compound  space group  case  functional  remark  result
MnTiO3  R3c  +3% biaxial strain in the (0001) plane, other dimensions held  MACE-MPA-0 (machine-learned potential)  -  strain energy per atom 23.99 meV per atom; average in-plane stress (tensile positive) 10.44 GPa
MnCu2  Pnma  [100] axis strained uniaxially by +3%  SevenNet-0 (machine-learned potential)  doubtful: it relaxed to a cell whose proportions differ from the given one's by over 8%  strain energy per atom 2.755 meV per atom; uniaxial stress σ (positive in tension) 2.115 GPa